Computed values

r2SCAN run on NiAs-type PtSb, under biaxial strain of -2% in the (0001) plane finished: calculated band gap = 0.00 eV; vs expt.: unstrained PtSb (B8_1, P63/mmc): band gap 0 eV (a metal, no gap)
HSE06@PBE run on ordered Sn0.625Ge0.375O [Imm2, No. 44], under biaxial strain of +1.5% in the (001) plane finished: calculated band gap = 1.04 eV
HSE06@PBE run on ordered Cd0.25Zn0.75S0.5Te0.5 [Cmm2, No. 35] finished: calculated band gap = 1.49 eV
PBE run on Bi2CaMg2 [P-3m1, No. 164] finished: calculated band gap = 0.54 eV